DFT (r2SCAN) run on SrMgPt (space group No. 62), H interstitial finished: binding energy of one added H atom = 0.10 eV, volume that one added H atom takes up = 5.1 Å³, change of the cell's net moment with one H atom added = 0.00 μB
DFT (r2SCAN) run on TcFeAl4 (space group F222), interstitial H finished: binding energy of one added H atom = -0.23 eV, volume that one added H atom takes up = 0.8 Å³, change of the cell's net moment with one H atom added = -1 μB
DFT (r2SCAN) run on Pd₃B (space group No. 62), H interstitial finished: binding energy of one added H atom = -0.20 eV, volume that one added H atom takes up = 2.3 Å³, change of the cell's net moment with one H atom added = 0.00 μB
DFT (r2SCAN) run on ZrMnFeSi₂ (space group No. 119), H interstitial finished: binding energy of one added H atom = -0.46 eV, volume that one added H atom takes up = 2.6 Å³, change of the cell's net moment with one H atom added = 0.70 μB
DFT (r2SCAN) run on TbNi2P2 (space group I4/mmm), interstitial H (remark: 4f moments left out) finished: binding energy of one added H atom = -1.19 eV, volume that one added H atom takes up = 4.0 Å³, change of the cell's net moment with one H atom added = 0.00 μB
DFT (r2SCAN) run on Sr₂LaCu₄ (space group No. 166), H interstitial finished: binding energy of one added H atom = 0.56 eV, volume that one added H atom takes up = -5.5 Å³, change of the cell's net moment with one H atom added = 0.00 μB
DFT (r2SCAN) run on beta-molybdenum diboride, H interstitial finished: binding energy of one added H atom = -1.07 eV, volume that one added H atom takes up = 1.8 Å³, change of the cell's net moment with one H atom added = 0.00 μB
DFT (r2SCAN) run on Li₂PtGe₂Si (space group No. 63), H interstitial finished: binding energy of one added H atom = -0.70 eV, volume that one added H atom takes up = 5.7 Å³, change of the cell's net moment with one H atom added = 0.00 μB
DFT (r2SCAN) run on MgZrAs₂ (space group No. 141), H interstitial finished: binding energy of one added H atom = -1.08 eV, volume that one added H atom takes up = 2.6 Å³, change of the cell's net moment with one H atom added = 0.00 μB
DFT (r2SCAN) run on osmium diboride (space group No. 194), H interstitial finished: binding energy of one added H atom = -1.93 eV, volume that one added H atom takes up = 3.4 Å³, change of the cell's net moment with one H atom added = 0.00 μB
DFT (r2SCAN) run on CmCrGe₃ (space group No. 194), H interstitial finished: binding energy of one added H atom = -0.89 eV, volume that one added H atom takes up = 4.8 Å³, change of the cell's net moment with one H atom added = 0.52 μB
DFT (r2SCAN) run on Ca₂YNi₂ (space group No. 148), H interstitial finished: binding energy of one added H atom = 1.01 eV, volume that one added H atom takes up = -7.4 Å³, change of the cell's net moment with one H atom added = 0.69 μB
DFT (r2SCAN) run on NpAl4 (space group Imma), interstitial H finished: binding energy of one added H atom = -0.14 eV, volume that one added H atom takes up = 3.3 Å³, change of the cell's net moment with one H atom added = 8.04 μB
DFT (r2SCAN) run on SmRh₆Ge₄ (space group No. 187), H interstitial (remark: 4f moments left out) finished: binding energy of one added H atom = -0.35 eV, volume that one added H atom takes up = 2.6 Å³, change of the cell's net moment with one H atom added = 0.00 μB
DFT (r2SCAN) run on LuRh₂B₂C (space group No. 139), H interstitial finished: binding energy of one added H atom = -0.45 eV, volume that one added H atom takes up = 2.3 Å³, change of the cell's net moment with one H atom added = 0.00 μB
DFT (r2SCAN) run on Nb₂CAs MAX phase, H interstitial finished: binding energy of one added H atom = -1.52 eV, volume that one added H atom takes up = 1.8 Å³, change of the cell's net moment with one H atom added = 0.00 μB
DFT (r2SCAN) run on Ni₃BeAlSi (space group No. 63), H interstitial finished: binding energy of one added H atom = -0.97 eV, volume that one added H atom takes up = 3.4 Å³, change of the cell's net moment with one H atom added = 0.00 μB
DFT-PBEsol run on HfIr₃B₄ (space group No. 176), H interstitial finished: binding energy of one added H atom = -1.42 eV, volume that one added H atom takes up = 3.7 Å³, change of the cell's net moment with one H atom added = 0.00 μB
DFT (r2SCAN) run on terbium trialuminide (space group No. 166), H interstitial (remark: 4f moments left out) finished: binding energy of one added H atom = -0.40 eV, volume that one added H atom takes up = 4.6 Å³, change of the cell's net moment with one H atom added = 0.00 μB
DFT (r2SCAN) run on HfNiGa2 (space group I4mm), interstitial H finished: binding energy of one added H atom = -0.19 eV, volume that one added H atom takes up = 2.9 Å³, change of the cell's net moment with one H atom added = 0.00 μB
DFT (r2SCAN) run on HfIrGe (space group No. 62), H interstitial finished: binding energy of one added H atom = -0.28 eV, volume that one added H atom takes up = 1.8 Å³, change of the cell's net moment with one H atom added = 0.00 μB
DFT (r2SCAN) run on ZrIrB₄ (space group No. 65), H interstitial finished: binding energy of one added H atom = -1.59 eV, volume that one added H atom takes up = 3.3 Å³, change of the cell's net moment with one H atom added = 0.00 μB
DFT (r2SCAN) run on PrPd₂Ga (space group No. 62), H interstitial (remark: 4f moments left out) finished: binding energy of one added H atom = 0.09 eV, volume that one added H atom takes up = 4.0 Å³, change of the cell's net moment with one H atom added = 0.00 μB
DFT (r2SCAN) run on DyGa₃Te₄ (space group No. 10), H interstitial (remark: 4f moments left out) finished: binding energy of one added H atom = -0.97 eV, volume that one added H atom takes up = -8.0 Å³, change of the cell's net moment with one H atom added = 0.00 μB